Simulation summary

- Ni4Si7B2 (P-42m): PBE net magnetization 0.00 μB/atom
- Lu4CoMnO8 (P2/m): r2SCAN+U (remark: the magnetic order is undecided) net magnetization 0.00 μB/atom
- TlNO3 (P3_1): r²SCAN net magnetization 0.00 μB/atom
- Mn2CrTiS6 (C2): r²SCAN net magnetization 0.00 μB/atom
- YCoB4 (Cmcm): r²SCAN net magnetization 0.00 μB/atom
- YPt4Al4 (P6_3/mmc): r²SCAN net magnetization 0.00 μB/atom
- Ni2VSe4 (C2/m): r2SCAN+rVV10 net magnetization 0.00 μB/atom
- KLuTiO4 (P4/nmm): HSE06 net magnetization 0.00 μB/atom
- SiN (P-3m1): r²SCAN net magnetization 0.00 μB/atom
- Li4ZnP2 (R3m): LAK net magnetization 0.00 μB/atom
- RuMoCl6 (R3): r2SCAN+U net magnetization 0.00 μB/atom
- ReIrSi2 (P2_1): r2SCAN+rVV10 net magnetization 0.00 μB/atom